bare W(110) versus amorphous SiO2 with 4.1 OH per nm², initial uptake of tetrakis(dimethylamido)zirconium with no inhibitor, precursor at 10 Pa
functional: transition-state theory on rev-vdW-DF2//r2SCAN+rVV10 (no better than guessing on published processes)
remark: this method missed its lab check on sticking probabilities; first steps on ideal surfaces, not a film's selectivity; one patch of a glass that a learned potential made; the slab has a lower form; this approach missed its lab check on selectivity; uptake on SiO2 may be too high; uptake on W(110) may be too high
orders of magnitude by which uptake on W(110) is faster than on SiO$_{2}$ at 150 °C: 0.0
orders of magnitude by which uptake on W(110) is faster than on SiO$_{2}$ at 250 °C: 0.0
orders of magnitude by which uptake on W(110) is faster than on SiO$_{2}$ at 350 °C: 0.0